β-Si3N4(0001) with 6.0 OH and 6.0 NH per nm², N atom (in C16H40N4Ta, which has no bond to the surface; bonded to H, 2 C and Ta; donating an H bond to O) of reacted Ta(NtBu)(NEt2)3 (turned into C16H40N4Ta (with H from the slab, with no bond to the surface)), coverage 0.67 per nm²
functional: HSE06 ΔSCF on r2SCAN+rVV10 geometries
remark: its lab check passed, but had no case like this; the surface is metastable, as it has a lower form; other products may be lower
N 1s binding energy (referenced to the vacuum level of the adsorbate-free surface, calibrated to one measured line): 405.39 eV
EB(N 1s) − EB(substrate N 1s): 2.49 eV

θ-TaN(0001), with a full layer of NH in the places of the next N, surface N atom (bonded to 3 Ta, and to Ta of the adsorbate; 0.1 Å above the adsorbate-free surface's top heavy atom) beside the adsorbed product of the step N-TaCl4* + H → N-TaCl3* + HCl (earlier: TaCl5 binds at N-H and loses Cl as HCl), coverage 1.12 per nm²
functional: PBEsol ΔSCF on r2SCAN+rVV10 geometries
remark: its lab check passed, but had no case like this; an idealized termination; the program warned about the relaxation's electronic state; the slab is probably too thin, so it may be 0.4 eV off; the product may have lower forms
N 1s binding energy (referenced to the Fermi level, calibrated to one measured line): 396.64 eV
EB(N 1s) − EB(substrate N 1s): -1.59 eV

(101)-oriented α-cristobalite SiO2 with surface concentrations of 2.4 × 10¹⁴ OSi(CH3)3/cm² and 2.4 × 10¹⁴ OH/cm², N atom (in a molecule with no bond to the surface; bonded to 2 C and Hf; one of 4 alike) of intact adsorbed Hf(NEtMe)4, coverage 0.61 per nm²
functional: r2SCAN ΔSCF on r2SCAN+rVV10 geometries
remark: its lab check passed, but had no case like this; one of several forms of this termination
N 1s binding energy (referenced to the vacuum level of the adsorbate-free surface, calibrated to one measured line): 402.11 eV

AlN(10-10), with one NH2 on each top Al and one H on each top N, N atom (in C3H10AlN2O; bonded to 2 H and N; accepting 2 H bonds from N) of the adsorbed product of the step N-AlMe(OiPr)* + N2H4 → N-Al(OiPr)(NHNH2)* + CH4 (earlier: AlMe2(OiPr) monomer binds at N-H and loses Me as CH4), coverage 1.08 per nm²
functional: PBEsol ΔSCF on r2SCAN+rVV10 geometries
remark: its lab check passed, but had no case like this; the product may have lower forms
N 1s binding energy (referenced to the vacuum level of the adsorbate-free surface, calibrated to one measured line): 404.41 eV
EB(N 1s) − EB(substrate N 1s): 3.47 eV

hydroxylated α-Al2O3(0001), with 15.3 bridging OH per nm², N atom (in a molecule with no bond to the surface; bonded to 2 H and C; accepting an H bond from O, donating an H bond to O) of intact adsorbed BuNH2, coverage 0.73 per nm²
functional: HSE06 ΔSCF on r2SCAN+rVV10 geometries
N 1s binding energy (referenced to the vacuum level of the adsorbate-free surface, calibrated to one measured line): 403.89 eV

Si(100)-2×1 surface saturated with H–Si–Si–NH2 dimers, all oriented the same way within a row, surface N atom (bonded to 2 H and Si, and to Zr of the adsorbate; 0.1 Å below the adsorbate-free surface's top heavy atom) beside intact adsorbed Zr(NMe2)4, coverage 0.85 per nm²
functional: PBEsol ΔSCF on r2SCAN+rVV10 geometries
remark: its lab check passed, but had no case like this
N 1s binding energy (referenced to the vacuum level of the adsorbate-free surface, calibrated to one measured line): 402.66 eV

hydroxylated (-111) surface of monoclinic HfO2 with 2.3 terminal and 2.3 bridging OH groups per nm², N atom (in C6H18N3Sn; bonded to 2 C and Sn) of the adsorbed product of the step O-H* + Sn(NMe2)4 → O-Sn(NMe2)3* + HNMe2, coverage 0.76 per nm²
functional: HSE06 ΔSCF on r2SCAN+rVV10 geometries
remark: its lab check passed, but had no case like this; the product may have lower forms
N 1s binding energy (referenced to the vacuum level of the adsorbate-free surface, calibrated to one measured line): 403.01 eV

hydroxylated monoclinic ZrO2 (-111) facet with 4.5 μ-OH groups per nm², N atom (bonded to C and N, and to Zr of the surface) of intact adsorbed 1,2,4-triazole, coverage 0.75 per nm²
functional: PBEsol ΔSCF on r2SCAN+rVV10 geometries
remark: its lab check passed, but had no case like this
N 1s binding energy (referenced to the vacuum level of the adsorbate-free surface, calibrated to one measured line): 405.16 eV

amorphous InGaZnO4 with 6.9 OH per nm², N atom (in C12H33N4Zr; bonded to H, 2 C and Zr) of reacted Zr(NEtMe)4 (turned into C12H33N4Zr (with H from the slab, on Ga and O)), coverage 0.43 per nm²
functional: r2SCAN ΔSCF on r2SCAN+rVV10 geometries
remark: its lab check passed, but had no case like this; one small patch, and a learned potential made the glass; the surface is metastable, as it has a lower form; other products may be lower
N 1s binding energy (referenced to the vacuum level of the adsorbate-free surface, calibrated to one measured line): 404.33 eV

pristine p(2×2)-reconstructed Ge(100) with buckled dimers, N atom (in C6H18N3Zr; bonded to 2 C and Zr, and to Ge of the surface) of the adsorbed product of the step Zr(NMe2)4 → Zr(NMe2)3* + NMe2*, coverage 0.78 per nm²
functional: r2SCAN ΔSCF on r2SCAN+rVV10 geometries
remark: its lab check passed, but had no case like this; the product may have lower forms
N 1s binding energy (referenced to the vacuum level of the adsorbate-free surface, calibrated to one measured line): 403.96 eV

NH-terminated TiN(111) (1 ML of NH on the sites of the next N layer), surface N atom (bonded to 3 Ti, and to Zr of the adsorbate; level with the adsorbate-free surface's top heavy atom) beside the adsorbed product of the step N-H* + ZrCl4 → N-ZrCl3* + HCl, coverage 1.08 per nm²
functional: RPBE ΔSCF on r2SCAN+rVV10 geometries
remark: its lab check passed, but had no case like this; an idealized termination; the product may have lower forms
N 1s binding energy (referenced to the Fermi level, calibrated to one measured line): 396.01 eV
EB(N 1s) − EB(substrate N 1s): -1.21 eV

bare GaN(10-10), surface N atom (bonded to 3 Ga, and to S of the adsorbate; 0.1 Å above the adsorbate-free surface's top heavy atom) beside reacted SF6 (split into F3S (on N), F (on N) and 2 × F (on Ga)), coverage 1.01 per nm²
functional: PBEsol ΔSCF on r2SCAN+rVV10 geometries
remark: its lab check passed, but had no case like this; other products may be lower
N 1s binding energy (referenced to the vacuum level of the adsorbate-free surface, calibrated to one measured line): 402.65 eV
EB(N 1s) − EB(substrate N 1s): 0.57 eV